DFT results

Compound; Symmetry; System; Theory; Remark; Result
unmodified (-111) face of monoclinic-phase HfO2; -; reaction Hf* + Htfac(g) → Hf(tfac)* + H* (on O) (tfac = trifluoroacetylacetonate) at a top Hf atom (originally bonded to 6 O), in-plane supercell area: 1.31 nm2; rev-vdW-DF2//r2SCAN+rVV10; not checked against measurements; reaction energy of the ligand's uptake -2.48 eV
Mo(110) with one threefold-site O atom per two top-layer Mo atoms (2×1 periodicity); -; "surface Mo atom (bonded to O and 10 Mo, and to F of the adsorbate; 1.1 Å below the adsorbate-free surface's top heavy atom; one of 3 alike) beside intact adsorbed MoF6, coverage 0.89 × 10¹⁴ cm⁻²"; r2SCAN ΔSCF on r2SCAN+rVV10 geometries; "its lab check passed, but had no case like this; partly dissociated, with a bond stretched by over 18%; at best metastable, as a reacted form is lower; a bond of the surface opens"; "core-level Mo 3d5/2 binding energy (from the Fermi level, calibrated to one measured line) 228.16 eV; core-level Mo 3d5/2 binding-energy shift (relative to the substrate's own line) 0.26 eV; initial-state part of the Mo 3d5/2 shift (relative to the substrate's own line) 0.43 eV; final-state (screening) part of the Mo 3d5/2 shift (relative to the substrate's own line) -0.17 eV"
4H-SiC:P (P63mc, 0.781% of Si sites, [P] = 3.8×10²⁰ cm⁻³); -; periodic supercell, dopant charge state q = 0, k site next to 4 C, undoped r2SCAN cell parameters, site point group 3m, SOC not included; LAK on r2SCAN geometries; "not checked against measurements; another form is close in energy, and other methods may prefer it"; number of free electrons per dopant 1
SrGaSn; P63/mmc; r2SCAN structure; HSE06 + Boltzmann transport with a constant mean free path; not checked against measurements; "transverse orbital magnetoresistance Δρ/ρ (averaged over three axes, with field times mean free path at 100 T nm) 1.0 %; transverse orbital magnetoresistance Δρ/ρ (averaged over three axes, with field times mean free path at 1000 T nm) 64 %; longitudinal orbital magnetoresistance Δρ/ρ (averaged over three axes, with field times mean free path at 100 T nm) 0.20 %; longitudinal orbital magnetoresistance Δρ/ρ (averaged over three axes, with field times mean free path at 1000 T nm) 5.3 %"
gaseous MnO3Cl⁺; -; doublet, rearranged, cation of: chlorotrioxomanganese; ωB97X-D3(BJ); -; "shortest Mn-O distance 1.482 Å; Mn-Cl distance 2.017 Å"
amorphous In-Ga-O with In:Ga = 3:1; -; "Ga atom (bonded to 4 O; 3.51 Å from the defect) at an O vacancy holding two H (charge +2; as one H on metal and a hydroxyl; the missing O was bonded to 1 In and 2 Ga; nearest metals In at 1.8 Å, Ga at 1.8 Å, Ga at 2.7 Å, Ga at 2.9 Å and Ga at 3.5 Å)"; HSE06 on r2SCAN geometries; "such values missed their lab check; a learned potential made the glass"; quadrupole coupling C_Q of ⁷¹Ga -15.7 MHz
beta-trisilicon tetranitride; P63/m; carbon–carbon defect pair (C_N–C_N), charge -1, spin 1/2, on the N site with 3 Si at a mean 1.73 Å and the N site with 3 Si at a mean 1.73 Å, about C3h symmetry, nucleus: C with 3 Si at 1.78 Å, part of the defect and with the most spin, mean of 2 alike; HSE06; this charge is never the stable one; "isotropic ¹³C hyperfine coupling a 71.8 MHz; axial ¹³C hyperfine coupling b (A∥ = a + 2b) 39.0 MHz; net spin on the atom (in its Voronoi cell) 0.408 electrons; net s spin on the atom (in its PAW sphere) 0.017 electrons; net p spin on the atom (in its PAW sphere) 0.217 electrons"
polar orthorhombic (Pca21) HfO2 with uncompensated vacancies on 3.12% of the O sites; -; (111) film at -2% biaxial strain, Hf32O62 cell, uniform polarization reversal with the polar and spacer layers swapping roles; PBEsol; "the same calculation in r2SCAN+rVV10 missed its lab check; real films switch at far lower fields"; "intrinsic coercive field from the path's steepest slope (forward) 15.2 MV/cm; intrinsic coercive field from the path's steepest slope (backward) 11.3 MV/cm"
amorphous InGaZnO4 (cooled at 270 K/ps); -; "O atom (bonded to 3 Ga and 1 Zn; 3.33 Å from the defect) at an O vacancy (charge 0; the missing O was bonded to 1 In and 3 Zn; nearest metals In at 1.4 Å, Zn at 1.7 Å, Zn at 2.1 Å, Zn at 2.4 Å and Ga at 3.7 Å)"; HSE06 on r2SCAN geometries; "such values missed their lab check; a learned potential made the glass"; quadrupole coupling C_Q of ¹⁷O -3.12 MHz
the gas-phase reaction Te(NEtMe)2 + NH3 → Te(NH2)(NEtMe) + HNEtMe; -; -; transition-state theory on ωB97M(2)//PBE0-D3(BJ); "not checked against measurements; the barrier from the reactants' complex may be much higher"; "log10 of the rate per molecule in s⁻¹ under 100 Pa of the co-reactant (200 °C) -6.6; log10 of the rate per molecule in s⁻¹ under 100 Pa of the co-reactant (300 °C) -5.0; log10 of the rate per molecule in s⁻¹ under 100 Pa of the co-reactant (400 °C) -3.9"
the reaction SiBr2Cl* → SiBr2* + Cl* on Si-terminated ZrSi2(021) (axes c < a < b); -; -; RPBE//rev-vdW-DF2; "the saddle has no imaginary mode on a rigid slab; the surface itself rearranges"; activation barrier from the adsorbed reactant 0.74 eV
diamond cubic elemental silicon; -; substitutional platinum (Pt_Si), net spin moment: 1 μB for charge +1, 0 μB for charge 0; DD-r2SCAN; "the spin is unsure; such values missed their lab check"; "vertical emission energy if radiative (electron capture at charge +1) 0.62 eV; vertical photoionization energy (electron release from charge 0) 0.93 eV; vertical emission energy if radiative (hole capture at charge 0) 0.22 eV; vertical photoionization energy (hole release from charge +1) 0.53 eV"
α-cristobalite SiO2(101) surface with 4.9 single silanol groups per nm²; -; "O atom (in C6H14O3V; bonded to C and V; one of 2 alike) of the adsorbed product of the step O-H* + VO(OiPr)3 → O-VO(OiPr)2* + iPrOH, coverage 0.61 × 10¹⁴ cm⁻²"; r2SCAN ΔSCF on r2SCAN+rVV10 geometries; "not checked against measurements; the product may have lower forms"; "core-level O 1s binding-energy shift (relative to O bonded to C and V in gaseous VO(OiPr)3) 0.56 eV; initial-state part of the O 1s shift (relative to O bonded to C and V in gaseous VO(OiPr)3) 1.18 eV; final-state (screening) part of the O 1s shift (relative to O bonded to C and V in gaseous VO(OiPr)3) -0.62 eV"
Mo2OsB2; Pnnm; r2SCAN structure, axes c < a < b; PBEsol; -; "ballistic conductance per area (across the (001) plane) 0.715 ×10¹⁵ S/m²; ballistic conductance per area (across the (100) plane) 0.478 ×10¹⁵ S/m²; ballistic conductance per area (across the (010) plane) 0.593 ×10¹⁵ S/m²; ballistic conductance per area (across the (110) plane) 0.533 ×10¹⁵ S/m²; ballistic conductance per area (across the (101) plane) 0.677 ×10¹⁵ S/m²; ballistic conductance per area (across the (011) plane) 0.703 ×10¹⁵ S/m²"
amorphous-phase Ga2O3; -; "O atom (neighbours Ga at 1.83 Å (which has 3 O), Ga at 1.88 Å (5 O), Ga at 1.98 Å (5 O); 2.91 Å from the defect) at an O vacancy (charge +1; the missing O was bonded to 3 Ga; nearest metals Ga at 1.9 Å, Ga at 2.3 Å, Ga at 2.5 Å, Ga at 2.7 Å and Ga at 2.9 Å)"; LAK on r2SCAN geometries; "a learned potential made the glass; the structure isn't a minimum in HSE06; this form is never the stable one in HSE06"; "net s spin on the atom (in its PAW sphere) 0.005 electrons; net p spin on the atom (in its PAW sphere) 0.064 electrons"
the reaction AlBr* + H* → Al* + HBr* on W(110); -; -; RPBE//rev-vdW-DF2; this method puts whole depositions too far uphill; reaction energy (each species adsorbed separately) 2.40 eV
gaseous [GaMe2(NH2)]2; -; -; PBE0-D3(BJ); -; "dipole moment 0.01 D; HOMO energy -7.21 eV; theoretical HOMO-LUMO gap 6.71 eV; zero-point energy 521.8 kJ/mol; standard entropy at 298 K 502 J/(mol K); harmonic wavenumber of the strongest infrared band 819 cm-1"
gas-phase ion-pair formation e⁻ + NiCl2(py) → NiCl2⁻ + pyridine⁺ + e⁻; -; py: pyridine; r2SCAN-D4//ωB97X-D3(BJ); not checked against measurements; thermochemical threshold energy at 0 K 7.55 eV
amorphous Si2N2O slab bearing NH2 (1.7 nm⁻²), OH (3.4 nm⁻²) and NH (3.4 nm⁻²); -; reaction N-H* + PH2(tBu) → N-PH(tBu)* + H2 (PH2(tBu) = (tert-butyl)phosphine), 1.18 nm² periodic slab model; optB88-vdW//r2SCAN+rVV10; "not checked against measurements; its edge-sharing tetrahedra may be unusually reactive; one patch of a glass that a learned potential made; the slab has a lower form"; reaction energy (from the separated reactants to the separated products) -0.21 eV
gas-phase ion-pair formation e⁻ + NEt → H2CN⁺ (rearranged) + CH3⁻ + e⁻; -; parent molecule: ethylnitrene; r2SCAN-D4//ωB97X-D3(BJ); not checked against measurements; thermochemical threshold energy at 0 K 8.68 eV
the gas-phase reaction HfCp2Cl2 + HOSiH2OSiH2OH → Hf(OSiH2OSiH2OH)CpCl2 + CpH; -; "path: direct proton transfer from the second OH; second reactant: a molecular model of a pair of neighbouring silanols; surface modeled: silica"; transition-state theory with Eckart tunneling on r2SCAN-D4//ωB97X-D3(BJ); "not checked against measurements; part of the path wasn't followed, so the barrier may be higher; a far lower saddle may exist"; "log10 of the rate constant in cm³ molecule⁻¹ s⁻¹ (100 °C, high-pressure limit) -19.6; log10 of the rate constant in cm³ molecule⁻¹ s⁻¹ (200 °C, high-pressure limit) -19.2; log10 of the rate constant in cm³ molecule⁻¹ s⁻¹ (300 °C, high-pressure limit) -18.9; log10 of the rate constant in cm³ molecule⁻¹ s⁻¹ (400 °C, high-pressure limit) -18.7"
Ir(111)-(2×2) with 0.25 ML of O in fcc sites; -; "C atom (in C2H5; bonded to 3 H and C) of reacted ZnEt2 (split into C2H5Zn (on Ir) and C2H5 (on Ir)), coverage 0.98 × 10¹⁴ cm⁻²"; r2SCAN on r2SCAN+rVV10 geometries; other products may be lower; "Bader charge of C (ground state) -0.01 e; Bader charge of C (with the core hole, counting its charge) -1.13 e; adsorbate's gain of Bader electrons with the core hole (which overstates the charge transfer) 0.51"
amorphous In-Ga-Zn oxide (In:Ga:Zn = 2:1:1); -; "Zn atom (bonded to 5 O; 2.34 Å from the defect) at interstitial H (charge +1; as a hydroxyl; nearest metals Zn at 2.3 Å, Zn at 2.3 Å, In at 2.6 Å, Ga at 2.8 Å and In at 3.0 Å)"; r2SCAN; "not checked against measurements; a learned potential made the glass; without the cell's charged background, about 0.2 eV higher per unit of positive charge; with the core hole its sign may differ"; "initial-state Zn 1s binding-energy shift (relative to its element's mean in the defect-free film) 0.18 eV; initial-state Zn 1s binding-energy shift (relative to the same atom without the defect) 0.01 eV"
gas-phase reaction SiMe3(NMe2) + H2O → SiMe2(NMe2)(OH) + CH4; -; -; transition-state theory on ωB97M(2)//PBE0-D3(BJ); "not checked against measurements; the barrier from the reactants' complex may be much higher"; "log10 of the rate per molecule in s⁻¹ under 100 Pa of the co-reactant (200 °C) -19.6; log10 of the rate per molecule in s⁻¹ under 100 Pa of the co-reactant (300 °C) -15.9; log10 of the rate per molecule in s⁻¹ under 100 Pa of the co-reactant (400 °C) -13.2"
isolated system of one neutral sodium atom and one neutral phosphorus atom; -; energy: CM frame, scattering: classical, potential: repulsive part, state: lowest found; scalar-relativistic r2SCAN; not checked against measurements; "momentum-transfer cross section (at 100 eV) 2.40 Å²; momentum-transfer cross section (at 300 eV) 1.34 Å²; momentum-transfer cross section (at 1000 eV) 0.592 Å²; momentum-transfer cross section (at 3000 eV) 0.234 Å²"
Si0.5Ge0.5(100)-(2×1) with Cl-capped dimers (one Cl per dimer atom) and adsorbed CO; -; non-dissociative adsorption, θ = 0.82 nm⁻²; HSE06-D3//r2SCAN+rVV10; "not checked against measurements; one random arrangement of the alloy"; adsorption energy (negative if bound) -0.12 eV
a-In–Ga–Zn–O with cation ratio In:Ga:Zn = 3:1:1; -; O atom (bonded to 4 In at 2.06 to 2.20 Å), sample 4, generated by quenching, no defect introduced; HSE06 on r2SCAN geometries; "such values missed their lab check; a learned potential made the glass"; quadrupole coupling C_Q of ¹⁷O 1.37 MHz
reaction Si2* → 2 Si* on Si-terminated IrSi(011) (axes b < a < c); -; -; rev-vdW-DF2; -; "Si-Si distance in the transition state (breaking bond) 2.98 Å; magnitude of the transition state's imaginary frequency (rigid slab) 98 cm-1; net Bader charge on the adsorbate in the transition state 1.31 e; zero-point correction to the forward barrier -0.02 eV"
gaseous Zr(SiCl3)Cl3; -; name: trichloro(trichlorosilyl)zirconium; ωB97X-D3(BJ); -; "Zr-Si distance 2.679 Å; Zr-Cl distance (center to ligand) 2.307 Å; smallest Cl-Zr-Cl angle 115 degrees; largest Cl-Zr-Cl angle 116 degrees; smallest Cl-Zr-Si angle 102 degrees; largest Cl-Zr-Si angle 103 degrees"
the transition state of the gas-phase ligand exchange CuCl + AlH(CH3)2 → CuH + Al(CH3)2Cl; -; singlet path, step 1 of 2; ωB97X-D3(BJ); -; "Al-Cl distance (bond that the reaction forms) 2.33 Å; Al-Cl Mayer bond order (bond that the reaction forms) 0.58"
amorphous In-Ga oxide (In:Ga = 1:1); -; "O atom (neighbours Ga at 2.02 Å (which has 5 O), In at 2.17 Å (5 O), In at 2.19 Å (6 O), Ga at 2.27 Å (4 O); 2.37 Å from the defect) at an O vacancy (charge 0; the missing O was bonded to 3 In and 1 Ga; nearest metals Ga at 1.8 Å, In at 1.8 Å, In at 2.2 Å, In at 2.5 Å and Ga at 3.3 Å)"; LAK with a full core hole on r2SCAN geometries; "such values missed their lab check; a learned potential made the glass"; "shift of the onset of the O K-edge absorption (relative to the same atom without the defect) -0.59 eV; shift of the centroid of the O K-edge absorption (relative to the same atom without the defect) -0.16 eV"
anatase titanium(IV) oxide; -; tin incorporated on the titanium sublattice (Sn_Ti), charge +1, spin 1/2, about C2v symmetry, nucleus: O with 3 Ti at 1.92 to 1.99 Å, 2.71 Å from the atom with the most spin, mean of 4 alike; HSE06; the sign means little, as η is near 1; "quadrupole coupling eQVzz/h of ¹⁷O 1.18 MHz; field-gradient asymmetry η 0.97"